Calculated properties

With PBEsol, we obtain for a phosphorus-on-oxygen substitution in LiNbO3-type LiTaO3 (sublattice concentration 1/24) a M_tot per cell of 1 μB and a largest local magnetic moment (spin contribution) of 0.382 μB.
With PBEsol, we obtain for Sc substituting for Cd in stannite Cu2CdGeSe4 in I-42m (1 in 5) (remark: doubtful: the moment doesn't fit the electron count, so bands are partly filled on this k-mesh) a M_tot per cell of 0.630 μB and a largest local magnetic moment (spin contribution) of 0.165 μB.
With r²SCAN+rVV10, we obtain for a neutral missing oxygen atom (site 1 of 2) in actinium zinc manganese oxide (Ac2ZnMnO6) in C2/m, #12 (cell size N_atoms = 30) a M_tot per cell of 9 μB and a largest local magnetic moment (spin contribution) of 3.087 μB.
Calculations on a neutral calcium-on-tin antisite in calcium tin nitride (CaSnN2) in R-3m, #166 (cell size N_atoms = 28) with PBEsol (remark: doubtful: the moment doesn't fit the electron count, so bands are partly filled on this k-mesh) yield a M_tot per cell of 0.743 μB and a largest local magnetic moment (spin contribution) of 0.068 μB.
Calculations on a gold-on-magnesium substitution in magnesium carbide (MgC2) in P4_2/mnm, #136 (Au doping level: 12.5%) with PBEsol (remark: doubtful: the moment doesn't fit the electron count, so bands are partly filled on this k-mesh) yield a M_tot per cell of 0.653 μB and a largest local magnetic moment (spin contribution) of 0.216 μB.
Calculations on S substituting for Br in CsScCdBr6 in P312 (1 in 18) with r²SCAN yield a M_tot per cell of 1 μB and a largest local magnetic moment (spin contribution) of 0.683 μB.
With rVV10, we obtain for a selenium-on-iodine substitution (site 2 of 2) in strontium iodide (SrI2) in R-3m, #166 (sublattice concentration 1/16) a M_tot per cell of 1 μB.
Calculations on Cu substituting for Mg in Mg2Cd3S4Te in I-4m2 (10% Cu) with r²SCAN yield a M_tot per cell of 1 μB and a largest local magnetic moment (spin contribution) of 0.328 μB.
With MS-PBEl, we obtain for a neutral missing hydrogen atom in potassium sodium rhodium hydride (K2NaRhH6) in P-3m1, #164 (cell size N_atoms = 30) a M_tot per cell of 1 μB and a largest local magnetic moment (spin contribution) of 0.315 μB.
Calculations on a zinc-on-boron substitution in Tl3BO3 in P6_3/m, #176 (sublattice concentration 1/4) with mBEEF (remark: doubtful: the moment doesn't fit the electron count, so bands are partly filled on this k-mesh) yield a M_tot per cell of 0.555 μB and a largest local magnetic moment (spin contribution) of 0.038 μB.
Calculations on a manganese-on-germanium substitution in hexagonal GeSb4Te7 in P-3m1, #164 (sublattice concentration 1/4) with r²SCAN+rVV10 yield a M_tot per cell of 4.993 μB and a largest local magnetic moment (spin contribution) of 4.321 μB.
With HSE06, we obtain for a niobium-on-barium substitution in cubic BaSnO3 (sublattice concentration 1/8) (remark: doubtful) a M_tot per cell of 1.998 μB and a largest local magnetic moment (spin contribution) of 1.402 μB.
Calculations on a tantalum-on-tungsten substitution (site 1 of 2) in calcium tungsten oxide (Ca3WO6) in R-3, #148 (sublattice concentration 1/4) with PBEsol yield a M_tot per cell of 1 μB and a largest local magnetic moment (spin contribution) of 0.083 μB.
Calculations on a neutral interstitial copper atom in cesium palladium hydride (Cs3PdH5) in P4/mbm, #127 (cell size N_atoms = 36) with r²SCAN yield a M_tot per cell of 1 μB and a largest local magnetic moment (spin contribution) of 0.153 μB.
With PBEsol, we obtain for a cadmium-on-thallium substitution in lithium thallium iodide (Li2TlI3) in P-4m2, #115 (sublattice concentration 1/4) a M_tot per cell of 0.980 μB and a largest local magnetic moment (spin contribution) of 0.506 μB.
Calculations on an arsenic-on-germanium substitution in HfGeO4 in I4_1/a, #88 (As doping level: 12.5%) with SCAN+rVV10 yield a M_tot per cell of 0.999 μB and a largest local magnetic moment (spin contribution) of 0.239 μB.
With PBEsol, we obtain for a bismuth-on-tin substitution in SnGeSi2O8 in P2, #3 (sublattice concentration 1/4) a M_tot per cell of 0.979 μB and a largest local magnetic moment (spin contribution) of 0.165 μB.
Calculations on a germanium-on-arsenic substitution (6-fold site) in BaAs2O6 in C2/c, #15 (sublattice concentration 1/8) with r²SCAN+D3(BJ) yield a M_tot per cell of 1 μB and a largest local magnetic moment (spin contribution) of 0.132 μB.
Calculations on Se substituting for Cl (2-fold site) in H4CdCN2OCl2 in P-1 (1 in 8) with r²SCAN+D3(BJ) yield a M_tot per cell of 1 μB and a largest local magnetic moment (spin contribution) of 0.483 μB.
Calculations on a cobalt-on-magnesium substitution in anti-bixbyite Mg3N2 (sublattice concentration 1/24) with PBEsol yield a M_tot per cell of 3 μB and a largest local magnetic moment (spin contribution) of 2.128 μB.
With r²SCAN+D3(BJ), we obtain for a neutral At vacancy (next to 3 K and 3 Rb) in Rb2KAt3 in P-3m1 (24-atom cell) (remark: doubtful: the moment doesn't fit the electron count, so bands are partly filled on this k-mesh) a M_tot per cell of 0.889 μB and a largest local magnetic moment (spin contribution) of 0.024 μB.
Calculations on a hydrogen-on-oxygen substitution (site 5 of 8) in barium hafnium oxide (BaHf2O5) in C2/m, #12 (sublattice concentration 1/30) with HSE06 (remark: doubtful) yield a M_tot per cell of 0.000 μB and a largest local magnetic moment (spin contribution) of 0.000 μB.
Calculations on Y substituting for Ba (8-fold site) in Ba2Sc2O5 in P4/mmm (1 in 8) with N12 (remark: doubtful) yield a M_tot per cell of 0.185 μB and a largest local magnetic moment (spin contribution) of 0.007 μB.
Calculations on Cd substituting for Ga in Sc3GaO6 in Cmc21 (1 in 4) with r²SCAN+D3(BJ)-ATM yield a M_tot per cell of 1 μB and a largest local magnetic moment (spin contribution) of 0.369 μB.